DFT results

hydroxylated monoclinic ZrO2(-111), with 4.5 bridging OH per nm², reaction O-Zr(OMe)3* + H2O → O-Zr(OH)(OMe)2* + MeOH (co-reactant's ligand exchange; following O-H* + Zr(OMe)4 → O-Zr(OMe)3* + MeOH; the grafted Zr is bonded to two O of the surface), in-plane supercell area of 1.33 nm²; transition-state theory on rev-vdW-DF2//r2SCAN+rVV10 (remark: r2SCAN+rVV10 missed its lab check on barriers; a higher saddle may lie on the way; the barrier may be largely the molecule's release from another site; the products lie above the transition state); base-10 logarithm of the forward reaction rate (s⁻¹ per vacant site) for the gaseous reactant at 1 Torr and 200 °C: 3.9; base-10 logarithm of the forward reaction rate (s⁻¹ per vacant site) for the gaseous reactant at 1 Torr and 300 °C: 3.5; base-10 logarithm of the forward reaction rate (s⁻¹ per vacant site) for the gaseous reactant at 1 Torr and 400 °C: 3.3; log10 of the rate constant (s⁻¹) for reaction from the adsorbed state at 100 °C: 2.4; log10 of the rate constant (s⁻¹) for reaction from the adsorbed state at 200 °C: 4.5; log10 of the rate constant (s⁻¹) for reaction from the adsorbed state at 300 °C: 5.9
Pca2₁ HfO2 with Sc on 3.12% and P on 3.12% of the cation sites, stress-free boundary conditions, one quasirandom Hf30ScPO64 simulation cell, whole-cell polarization switching that swaps polar and spacer layers; LDA (remark: the same calculation in r2SCAN+rVV10 missed its lab check; another path to the same state is lower; real films switch at far lower fields); intrinsic coercive field for forward switching, from the steepest slope of the energy path: 18.2 MV/cm; backward-switching intrinsic Ec, from the steepest gradient of the energy–polarization path: 17.3 MV/cm
intermediate in the oxidative addition reaction Ru(CH2CHCHCH2)(CO)2 + CH4 → RuH(CH2CHCHCH2)(CH3)(CO)2 in the gas phase, total spin 0, having both the existing and the new bonds; ωB97M-V//ωB97X-D3(BJ) (remark: not checked against measurements); enthalpy relative to the separated reactants at 298 K: -25.5 kJ/mol
pristine GaN(10-10), surface Ga atom (bonded to 3 N, and to Cl of the adsorbate; 0.1 Å below the adsorbate-free surface's top heavy atom; Ga-N 1.89 to 1.99 Å, Ga-adsorbate Cl 2.25 Å; one of 2 alike) beside intact adsorbed TaCl5, at a coverage of 1.01/nm²; HSE06 ΔSCF on r2SCAN+rVV10 geometries (remark: its lab check passed, but had no case like this; partly dissociated, with a bond stretched by over 18%; its calibration, in a metal, may not carry over); Ga 2p3/2 core-level binding energy (CLBE, from the surface's pre-adsorption vacuum level, aligned to one measured peak): 1122.51 eV
Si2CN4 (silicon carbodiimide nitride) (Aea2), substitutional Cr on the C site; r2SCAN; local magnetic moment on the Cr atom in charge state 0, within its PAW sphere: 1.92 μ_B; local magnetic moment on the Cr atom in charge state -2, within its PAW sphere: 1.86 μ_B; local magnetic moment on the Cr atom in charge state -3, within its PAW sphere: 0.96 μ_B
HCOO(ads) on Mo(110) with an initial EtCp coverage of 2.3 per nm², in-plane cell area 1.75 nm²; RPBE//rev-vdW-DF2 (remark: the same calculation in rev-vdW-DF2 missed its lab check on clean surfaces); formation energy referenced to gas-phase H2O, CH4 and H2: 1.46 eV
amorphous In-Ga-Zn oxide (In:Ga:Zn = 1:4:1), O atom (bonded to 2 Ga and 1 Zn; 3.12 Å from the defect) at interstitial H (charge +1; as a hydroxyl; nearest metals Ga at 2.4 Å, In at 2.8 Å, Ga at 2.8 Å, Ga at 3.0 Å and In at 3.1 Å); LAK on r2SCAN geometries (remark: such values missed their lab check; a learned potential made the glass); ¹⁷O C_Q: 4.38 MHz
amorphous ternary oxide containing indium and zinc in a mole ratio of 5 to 1, O atom (bonded to 4 In; 3.08 Å from the defect) at interstitial H (charge +1; as a hydroxyl; nearest metals In at 2.5 Å, In at 2.6 Å, In at 2.7 Å, In at 2.8 Å and Zn at 2.9 Å); HSE06 on r2SCAN geometries (remark: such values missed their lab check; a learned potential made the glass); ¹⁷O C_Q: -1.57 MHz
Ru2Al3 (I4/mmm), Os2Al3 structure, sheared on the (010) plane in the [100] direction, all other stresses zero; r2SCAN (remark: this method missed its lab check; in r2SCAN an instability sets in before the peak); ideal shear strength τ_max (first peak of true stress vs. strain): 28.3 GPa; theoretical shear strength normalised by the shear modulus: 0.204
SiH2I2 adsorption complex on clean Pt(111), coverage 0.94 per nm², reacted: split into SiH (on Pt), H (on Pt) and 2 × I (on Pt), 1 Si-H and 2 I-Si bonds opened; r2SCAN+rVV10 in VASP (remark: this method missed its lab check); E_ads for reactive adsorption from the gas phase (negative if exothermic): -4.96 eV
rearranged form of fluorinated monoclinic HfO2(-111), with F, then modified (O replaced by 2 F: 1.5 per nm²), recoil ejection of HfF5 from the surface, outward normal kick, whole HfF5 moiety with shared ligands, anchored by 2 Hf-O, 1 Hf-F and 5 F-Hf bonds, Hf 3.77 Å below the highest atom, 1.31 nm² cell, 0 K; r2SCAN molecular dynamics (remark: not checked against measurements; may be off, as the trajectory didn't conserve energy well); estimated outward kinetic energy of the ejected HfF4 after a recoil of 13.84 eV: 1.09 eV
coherently strained Al0.25Ga0.75N on GaN(0001), N atom (bonded to 1 Al at 1.91 Å and 3 Ga at 1.94 to 1.96 Å; 3.2 Å from the defect's centre; 4.1 Å into the Al0.25Ga0.75N from the interface at the N face (000-1) of GaN) at an N vacancy (charge +1; 4.1 Å into the Al0.25Ga0.75N from the interface at the N face (000-1) of GaN) in a stack; PBEsol ΔSCF on HSE06 geometries (remark: atoms' shifts narrowly missed their lab check; one small model of the interface; the alloy is an ordered stand-in; includes this model's interface dipole); N 1s core-level shift (CLS) from the mean binding energy inside the GaN in the absence of the defect: 0.28 eV; N 1s binding energy shift due to initial-state effects, relative to the line averaged over the GaN interior before the defect is introduced: 0.25 eV; screening part of ΔBE(N 1s) vs. avg. BE inside defect-free GaN: 0.03 eV
m-phase ZrO2 (P21/c) containing zinc at 6.25% and tungsten at 6.25% of all cations, stress-free, Zr28Zn2W2O64 SQS supercell, one configuration; r2SCAN (remark: not checked against measurements); shortest axis of the pseudocubic unit cell: 5.136 Å; intermediate-length cell edge in the pseudocubic setting: 5.200 Å; length of the longest pseudocubic cell edge: 5.318 Å
rhombohedral LaAlO3 (R-3c), interstitial Ru; HSE06 (remark: a lower state may be missing; less sure for a partly filled d or f shell; r2SCAN misplaces the host's 4f levels; the host's gap may be too narrow; this method missed its lab check); trap level Et − Ev (0/+): 2.95 eV; trap depth Ec − Et (0/+): 2.52 eV
bare β-Ga2O3(010), reaction Ga* + 3 HCl(g) + 2 N2H4(g) → Ga vacancy holding 3 H + GaCl3(N2H4)2(g) at a top Ga atom (originally bonded to 3 O), 1.37 nm² cell; r2SCAN+rVV10 (remark: not checked against measurements; the surface is metastable, as it has a lower form); overall reaction energy per atom removed: -6.48 eV
oxygen vacancy in 1:1:1 amorphous In-Ga-Mg oxide (In:Ga:Mg cation ratio), site average, EF at the conduction-band edge, referenced to ½O2; r2SCAN (remark: a learned potential made the glass; not checked against measurements); ΔEf (charge +2): 4.14 eV
amorphous SiO2 with 4.1 OH groups/nm², O atom (in C3H7O2V; bonded to V) of the adsorbed product of the step O-H* + O-VO(OiPr)2* → (O)2VO(OiPr)* + iPrOH (earlier: VO(OiPr)3 binds at O-H and loses OiPr as iPrOH), at a coverage of 0.69/nm²; r2SCAN ΔSCF on r2SCAN+rVV10 geometries (remark: its lab check passed, but had no case like this; one small patch, and a learned potential made the glass; the surface is metastable, as it has a lower form; the product may have lower forms); O 1s core-level binding energy (CLBE, from the surface's pre-adsorption vacuum level, aligned to one measured peak): 537.24 eV; O 1s CLS relative to the substrate component: -0.96 eV; O 1s XPS shift due to initial-state effects, measured from the substrate's own peak: 0.39 eV; final-state relaxation term in BE(O 1s) − BE(substrate O 1s): -1.35 eV
ZrO2 on Si(001) with an interfacial SiO2 layer, interstitial H (charge +1; 0.9 Å into the Si from the Si/SiO2 interface at the channel's upper face; nearest its centre are H at 0.0 Å, Si at 1.6 Å and Si at 1.6 Å) in a stack; PBEsol on HSE06 geometries (remark: atoms' shifts narrowly missed their lab check; one small model of the interface); initial-state Si 2p BE shift due to the defect for the atom with the higher of 2 distinct values 3.2 Å from its center: 0.53 eV; defect-induced Si 2p BE shift in the initial-state approximation (one atom, 3.4 Å from the defect center): 0.39 eV; defect-induced O 1s BE shift in the initial-state approximation (one atom, 3.6 Å from the defect center): 0.34 eV; defect-induced O 1s BE shift in the initial-state approximation (one atom, 3.8 Å from the defect center): 0.30 eV; defect-induced Si 2p BE shift in the initial-state approximation (one atom, 3.9 Å from the defect center): 0.42 eV; defect-induced chemical shift of the silicon 2p binding energy (initial state, one atom, lower-valued of 2 environments at 4.0 Å from the defect centre): 0.26 eV
amorphous In-Ga-Zn oxide (In:Ga:Zn = 1:1:4), O atom (bonded to 1 Ga and 2 Zn; 1.59 Å from the defect) at interstitial H (charge -1; as a hydroxyl; nearest metals Zn at 2.3 Å, Zn at 2.5 Å, Zn at 2.5 Å, Zn at 2.6 Å and Ga at 2.9 Å); r2SCAN (remark: not checked against measurements; a learned potential made the glass; it may ionize in a larger cell; metals trap two of the electrons, and in HSE06 such forms are almost never as stable as charge +1; includes a lasting rearrangement of the glass; without the cell's charged background, about 0.2 eV higher per unit of positive charge; with the core hole its sign may differ); O 1s binding energy shift without final-state effects, relative to the O average in the defect-free film: -0.02 eV; O 1s binding energy shift without final-state effects, relative to the same atom in the absence of the defect: 0.13 eV
chromium solute at the Σ11[1-10](113) symmetrical tilt grain boundary in face-centered cubic iridium, solute at its minimum-energy site, area per solute 0.86 nm²; r2SCAN; nearest Ir neighbour distance from the Cr solute: 2.64 Å; net atomic charge of the Cr solute (Bader): 1.13 e; magnetic moment of the Cr solute (Hirshfeld): 2.19 μ_B; Voronoi volume of the Cr solute: 13.8 Å³
a-GeS2, one Ne atom, at one cell's bottleneck, in a ring of 9 Ge and 9 S atoms, centred 2.63 Å from the nearest atom of the undisturbed glass, closest contact Ne to S 2.94 Å; r2SCAN on r2SCAN+rVV10 geometries (remark: not checked against measurements; a learned potential made the glass); Ea for permeation (highest transition state on the easiest route through the glass vs. the free gas): 0.18 eV; ETS − E_min for diffusion (TS: highest point of the easiest path through the glass, min: lowest-energy site): 0.22 eV
amorphous multicomponent oxide with In, Ga and Zn cations in a mole ratio of 1:1:2, H atom (neighbours Zn at 1.68 Å (which has 3 O), In at 1.91 Å (5 O); nearest O at 2.66 and 2.75 Å) at an O vacancy holding two H (charge 0; as two H on metals; the missing O was bonded to 2 In and 2 Zn; nearest metals Zn at 1.8 Å, In at 2.2 Å, In at 2.4 Å, Zn at 2.6 Å and Ga at 3.3 Å); r2SCAN (remark: such values missed their lab check, which had only other elements; a learned potential made the glass); ²H quadrupolar coupling constant (C_Q): 0.053 MHz; quadrupolar asymmetry: 0.51
H-saturated Ge(111) (one H bonded to each top Ge atom) after 1.6 H per nm² has been adsorbed, reaction 1/2 H2(g) → H(surface), surface area of 1.25 nm² per cell; HSE06//r2SCAN+rVV10 (remark: r2SCAN+rVV10 missed its lab check on metals; a rebuilt layer, which a real surface needn't reach); mean energy of reaction for building up this coverage from zero: 0.40 eV
isolated V adatom on Al(100); r2SCAN+rVV10; place-exchange energy with a surface atom: -0.819 eV